Calculated properties

Compound, Symmetry, System, Method, Remark, Result
AgRuZrMg, P4mm, on the lattice of MgZrRuRh, DFT-LDA, -, density of states within about 0.2 eV of the Fermi level 0.613 states/eV per atom; mean Fermi velocity 3.456 10⁵ m/s
HgAlAsSe, R3m, -, PBEsol+D3(BJ), without LO-TO splitting, highest zone-center phonon 365 cm-1
Zr2Ti2PbAs, I4mm, -, DFT (PBEsol), -, density of states within about 0.2 eV of the Fermi level 0.830 states/eV per atom; shear modulus (Hill average) 59.60 GPa; Young's modulus (Hill average) 154.7 GPa; elastic constant C11 168.3 GPa; elastic constant C12 111.5 GPa; elastic constant C13 94.07 GPa
ordered TaTe₀.₂₅Se₁.₇₅, P3m1, -, r2SCAN meta-GGA, doubtful: it includes the strain energy of another functional's geometry, formation energy -0.83 eV/atom
CuW₂CS₂, P3m1, -, DFT (PBEsol), without LO-TO splitting, highest zone-center phonon 667 cm-1
CoFCl, P2₁/m, -, HSE06 hybrid DFT, -, largest spin moment on one atom 2.730 μB
AlNb₂C, R-3m, +3% biaxial strain in the (0001) plane, optB88-vdW, -, density of states within about 0.2 eV of the Fermi level 0.509 states/eV per atom; mean Fermi velocity 4.350 10⁵ m/s
CaSiO₂S, P4mm, -, DFT-LDA, doubtful: it includes the strain energy of another functional's geometry, formation energy -2.52 eV/atom